[DFT (r2SCAN)] VRuCoGa in F-43m, (110) surface, 4.1 Å film (remark: doubtful): surface energy = 2.18 J/m2
[hybrid DFT (HSE06)] CsCaI3 in R-3c, Cl substituting for I, 1 in 18 (remark: doubtful: the cells may differ in a second way, such as a distortion that only some of them made, so their differences needn't come from the stated change): calculated widest gap near the Fermi level = 4.929 eV, calculated gap between filled and empty levels = 4.929 eV
[DFT (r2SCAN)] F₃O₃V₂ in P1, niobium replacing vanadium (Nb_V) (site 1 of 4), sublattice concentration 1/12: lattice constant a = 5.173 Å, lattice constant b = 5.270 Å, lattice constant c = 8.939 Å, mean distance from the doped site to its 5 nearest neighbours = 1.930 Å, change in volume per atom = 1.027 %
[SOGGA] BaNi₉Sc₂ in R3̄m, lutetium replacing scandium (Lu_Sc), x_Lu = 25% (remark: doubtful): net spin moment of the cell = 1.373 μB